When Fm-3m Al(111) on Pmna PdP2O6(010), fit 2 is calculated with r²SCAN+rVV10, the d_min (film–substrate) is 1.84 Å.
When a film of hexagonal Ti2AlC(0001) on monoclinic Cu2GeSe3(010) is calculated with r²SCAN+rVV10, the d_min (film–substrate) is 2.46 Å and the interface dipole Δ is 0.130 eV.
When a film of palmierite-type Ba3V2O8(01-12) on monoclinic BiScO3(010) is calculated with r²SCAN+rVV10, the d_min (film–substrate) is 2.15 Å.
We ran r²SCAN+rVV10 on a film of hexagonal Dy(10-11) on cubic SnTe(110) and found that its d_min (film–substrate) is 2.91 Å and its interface dipole Δ is -1.13 eV.
When a film of orthorhombic Ti3B4(001) on hexagonal WS2(0001) is calculated with r²SCAN+rVV10, the d_min (film–substrate) is 2.43 Å and the interface dipole Δ is -0.801 eV.
We ran r²SCAN+rVV10 on a film of body-centered cubic Na(110) on tetragonal ScVO4(100) and found that its d_min (film–substrate) is 2.27 Å and its interface dipole Δ is -1.94 eV.
When a film of cubic YPt3(110) on cubic Sc2O3(110) is calculated with r²SCAN+rVV10, the d_min (film–substrate) is 2.08 Å and the interface dipole Δ is 1.81 eV.
We ran r²SCAN+rVV10 on a film of tetragonal Pd4Se(100) on MoSi2-type OsAl2(110) and found that its d_min (film–substrate) is 2.32 Å and its interface dipole Δ is 0.118 eV.
When a film of CdI2-type PdTe2(0001) on cubic GeTe(111) is calculated with r²SCAN+rVV10, the d_min (film–substrate) is 2.93 Å and the interface dipole Δ is 0.213 eV.
We ran r²SCAN+rVV10 on a film of cubic BaMoO3(100) on cubic KMgF3(100), coincidence cell 2 and found that its d_min (film–substrate) is 2.28 Å and its interface dipole Δ is 0.256 eV.
We ran r²SCAN+rVV10 on a film of face-centered cubic Pt(110) on rhombohedral CuAlO2(01-12) and found that its d_min (film–substrate) is 2.17 Å and its interface dipole Δ is 1.08 eV.
When a film of orthorhombic LaRhO3(110) on orthorhombic Si2N2O(100) is calculated with r²SCAN+rVV10, the d_min (film–substrate) is 1.62 Å.